Simulation summary

Calculations on Li3AlAs2 (space group Ibam) with r²SCAN yield a theoretical Kane energy EP of the lowest direct interband transition of 0.09 eV.
Calculations on potassium hexachlorotitanate(IV) (space group I4/m) with r2SCAN+rVV10 yield a volumetric mass density of 2.47 g/cm³, a decomposition energy ΔEd (compound minus competing phases) of -81 meV atom⁻¹ and a cohesive energy (E_coh) of 3.78 eV atom⁻¹. Experimentally, K2TiCl6 (Fm-3m) has a density of 2.4 g/cm³ (298 K).
Calculations on lithium thallium tin telluride (LiTlSnTe₂) (space group P4/nmm) with PBE yield a magnetic moment per atom of 0.00 μB per atom.
With r2SCAN+rVV10, we obtain for lithium yttrium bromide (space group C2/m) a volumetric mass density of 3.84 g/cm³, a decomposition energy ΔEd (compound minus competing phases) of 5 meV atom⁻¹ and a cohesive energy (E_coh) of 3.70 eV atom⁻¹.
With PBEsol, we obtain for lithium barium mercury antimonide (Li₂BaHgSb₂) (space group P3m1) a direction-averaged CLTE (PBEsol, full QHA, T = 300 K) of 23.8 ppm/°C, a PBEsol percentage of the other modes' thermal expansion cancelled at room temperature by phonons that stiffen on expansion of 0.0 % and an adiabatic temperature rise per unit pressure at room temperature (PBEsol) of 12.4 K/GPa.
Calculations on cobalt manganese iron oxide (CoMnFe₂O₆) (space group R3) with r2SCAN+U yield a theoretical band gap of 1.36 eV.
Calculations on AlGeO(BO3) (space group Pnma) (compare: mixture) with PBEsol yield a V0 (PBEsol) of 10.99 A^3/atom and an E_f (PBEsol) of -2.357 eV atom⁻¹.
With r2SCAN+rVV10, we obtain for rubidium silver telluride (RbAgTe) (space group Pnma) a theoretical band gap of 1.02 eV.
With r2SCAN+rVV10, we obtain for Ge₂₃Si₄ (space group Fd3̄m) a formation energy per atom of 0.01 eV atom⁻¹.
Calculations on rubidium arsenide (RbAs) (space group P2₁/c) with r²SCAN yield a volumetric mass density of 3.86 g/cm³, a decomposition energy ΔEd (compound minus competing phases) of -16 meV atom⁻¹ and a cohesive energy (E_coh) of 2.38 eV atom⁻¹.
Calculations on LiPd2Ga3 (space group P-3m1) with r²SCAN yield a formation energy per atom of -0.53 eV atom⁻¹.
With optB86b-vdW, we obtain for calcium tin nitride (CaSn₂N₂) (space group P3̄m1) a mean atomic volume of 17.7 A^3/atom.